We ran rSCAN on strontium nitride fluoride (R-3m) and found that its conduction-band effective mass is 0.36 m₀.
When 10H-zinc(II) sulfide (P63mc) (+0.8% biaxial strain in the (0001) plane) is calculated with r²SCAN, the conduction-band effective mass is 0.20 m₀. Experiment gives unstrained ZnS (phase not stated) an electron mass of 0.28 m_e (300 K).
When ScBiFe2O6 (scandium bismuth iron oxide) (R3) is calculated with PBE (remark: doubtful), the conduction-band effective mass is 4.20 m₀.
We ran LDA on alpha-cristobalite-like CO2 (P41212) (-2.4% biaxial strain in the (001) plane) and found that its conduction-band effective mass is 0.84 m₀.